Computed values

| crystal | system | theory | remark | result |
|---|---|---|---|---|
| the aqueous reaction H2O2 + GeF2(OH)(SiH3) → H2O + GeF2(OH)(OSiH3) | undissociated molecules at 1 mol/L in pure water, no explicit solvent | PBE0-D3(BJ)/SMD//B3LYP-D4 | checked against only a few measurements | reaction Gibbs energy Δ_rG at 25 °C -397.9 kJ mol⁻¹ |
| the aqueous reaction Br2 + GeH2(SiH3)2 → SiH3Br + GeH2Br(SiH3) | undissociated molecules at 1 mol/L in pure water, no explicit solvent | LC-ωPBE-D3(BJ)/SMD//B3LYP-D4 | checked against only a few measurements | reaction Gibbs energy Δ_rG at 25 °C -254.6 kJ mol⁻¹ |
| the aqueous reaction H2O + GeF3(NH2) → NH3 + GeF3(OH) | undissociated molecules at 1 mol/L in pure water, no explicit solvent | PBE0-D3(BJ)/SMD//B3LYP-D4 | checked against only a few measurements | reaction Gibbs energy Δ_rG at 25 °C -1.3 kJ mol⁻¹ |
| reaction HOCl + GeH3(GeH3) → HCl + GeH3(OGeH3) in aqueous solution | 1 M in pure H2O, no dissociation, no explicit solvent waters | PBE0-D3(BJ)/SMD//B3LYP-D4 | checked against only a few measurements | reaction Gibbs energy Δ_rG at 25 °C -246.9 kJ mol⁻¹ |
| formation of Sc(OH)2(NH2)(H2O) and ScCl3(H2O) from HCl and Sc(OH)2(NHScCl2(H2O))(H2O) in aqueous solution | 1 M in pure H2O, no dissociation, no explicit solvent waters | r2SCAN-D4/SMD//B3LYP-D4 | checked against only a few measurements | reaction Gibbs energy Δ_rG at 25 °C -88.3 kJ mol⁻¹ |
| reaction H2O2 + SiH2(OH)(GeH3) → H2O + SiH(OH)2(GeH3) in aqueous solution | 1 M in pure H2O, no dissociation, no explicit solvent waters | PBE0-D3(BJ)/SMD//B3LYP-D4 | checked against only a few measurements | reaction Gibbs energy Δ_rG at 25 °C -431.0 kJ mol⁻¹ |
| reaction S(O)2(OH)(OOH) + SiH2(OH)(GeH3) → H2SO4 + SiH2(OH)(OGeH3) in aqueous solution | 1 M in pure H2O, no dissociation, no explicit solvent waters | PBE0-D3(BJ)/SMD//B3LYP-D4 | checked against only a few measurements | reaction Gibbs energy Δ_rG at 25 °C -461.8 kJ mol⁻¹ |
| reaction H2O + GeF(OH)(SiH3)2 → GeF(OH)2(SiH3) + SiH4 in aqueous solution | 1 M in pure H2O, no dissociation, no explicit solvent waters | ωB97M-V/SMD//B3LYP-D4 | checked against only a few measurements | reaction Gibbs energy Δ_rG at 25 °C -42.1 kJ mol⁻¹; electronic energy difference ΔE_el (products minus reactants) -25.0 kJ mol⁻¹ |